Simulation summary

AM05 gives the Mg_Ti defect in TiCuAl6 (space group P4/mmm) (1 of 4 replaced) an average DOS within approximately ±0.4 eV of the Fermi level of 0.461 states/eV per atom.
optB86b-vdW gives Nb5Si3 (space group P63/mcm) an average DOS within approximately ±0.4 eV of the Fermi level of 0.718 states/eV per atom.
OFR2 predicts that the Al_In defect in D019 Ni3In (1 of 6 replaced) has an average DOS within approximately ±0.4 eV of the Fermi level of 1.034 states/eV per atom, a degree of spin polarisation around EF of -25.08 % and a max. atomic spin moment ms of 0.219 Bohr magnetons.
WC predicts that CuO (space group P42/mmc) has an average DOS within approximately ±0.4 eV of the Fermi level of 0.570 states/eV per atom.